DFT-PBEsol run on WAgPtNi intermetallic [I-4m2] finished: elastic stiffness coefficient c13 = 219.2 GPa, elastic stiffness coefficient c33 = 337.9 GPa, elastic stiffness coefficient c44 = 116.3 GPa, direction-averaged Drude plasma frequency = 3.712 eV, Drude ħω_p (ab-plane component) = 4.256 eV, bare c-axis plasma frequency ω_p,c = 2.258 eV
PET-OMat-S (machine-learned potential) run on Ca3VO4 (calcium vanadium oxide) [Cmmm] (remark: not the ground state) finished: G_Hill = 79.43 GPa, Young's modulus E in the Hill approximation = 193.2 GPa, maximum zone-centre phonon frequency ω_max of the modelled cell = 488.3 cm⁻¹, Voigt-Reuss-Hill Poisson ratio ν_VRH = 0.216, longitudinal sound speed in the polycrystalline material = 7.689 km/s, transverse acoustic velocity v_T in polycrystalline form = 4.626 km/s
DFT-r2SCAN run on FrCsAgInCl6 [F-43m] finished: lowest q = 0 optical phonon frequency ν_opt (minus sign if imaginary) = 44.20 cm⁻¹, average electronic part of the relative permittivity = 3.408, mean long-wavelength refractive index = 1.846, birefringence (n_e − n_o) = 0.000
DFT-r2SCAN run on MgTaPt6 [Cmmm] finished: atomic volume = 15.5 Å3/atom
r²SCAN+D3(BJ)-ATM run on ordered Ca2BO3Br0.5Cl0.5 [P3m1] finished: directional harmonic mean hole mass ⟨1/m_h*⟩⁻¹ = 1.351 m_0
DFT-r2SCAN run on Ag5Sn intermetallic [C2] finished: density of states within about 0.2 eV of the Fermi energy = 0.277 states/eV per atom
revTPSS run on MgSc2Rh [P4mm], at 6 GPa (remark: doubtful: the cell isn't fully relaxed) finished: net spin moment = 0.00 Bohr magnetons per atom
HSE12 run on YHgGa2Al intermetallic [F222] finished: density of states within about 0.4 eV of the Fermi energy = 0.302 states/eV per atom
DFT-HSE06 run on Sc6CoIr3Sn2 intermetallic [I4mm] (remark: doubtful) finished: atomic volume = 18.7 Å3/atom
optB88-vdW run on MgLa2O4 (magnesium lanthanum oxide) [Cmce] (remark: doubtful: it includes the strain energy of another functional's geometry) finished: E_form = -3.54 eV atom⁻¹
PET-OMAD-S (machine-learned potential) run on VTiGe4 (vanadium titanium germanide) [C2/m] finished: lowest q = 0 optical phonon frequency ν_opt (minus sign if imaginary) = 110.6 cm⁻¹
PET-MAD-S 1.6 (machine-learned potential) run on Al4NPAs2 [P-42m] (remark: without LO-TO splitting) finished: highest phonon wavenumber at q = 0 (without LO–TO splitting) = 507 cm⁻¹